Ga$_{3}$AlN$_{3}$As (Pm) by SevenNet-0 (machine-learned potential) → lowest optical phonon at the zone centre (negative if imaginary) 74.45 cm⁻¹
Cs$_{3}$KAu$_{2}$P$_{2}$ (Pm) by r2SCAN+D3(BJ)-ATM → lowest optical phonon at the zone centre (negative if imaginary) 34.91 cm⁻¹
Mo2Sn3Ge (Fmm2) by DFT (r2SCAN) → lowest optical phonon at the zone centre (negative if imaginary) 105.1 cm⁻¹
Ti3Si (Pm-3n), on the lattice of V3Si by DFT (r2SCAN) → lowest optical phonon at the zone centre (negative if imaginary) 219.4 cm⁻¹
Pb$_{2}$O$_{3}$ (P2$_{1}$/c) by DFT (PBEsol) → lowest optical phonon at the zone centre (negative if imaginary) 40.84 cm⁻¹
Si5C (P3m1), on the lattice of Ge5C by PET-OMat-S (machine-learned potential) → lowest optical phonon at the zone centre (negative if imaginary) 116.9 cm⁻¹
Mg$_{2}$CaBN$_{3}$ (P6$_{3}$/mmc), -1.5% biaxial strain in the (0001) plane by MACE-MPA-0 (machine-learned potential) → lowest optical phonon at the zone centre (negative if imaginary) 61.90 cm⁻¹
Cd$_{2}$PtO$_{4}$ (Pbam) by MACE-MPA-0 (machine-learned potential) → lowest optical phonon at the zone centre (negative if imaginary) 64.28 cm⁻¹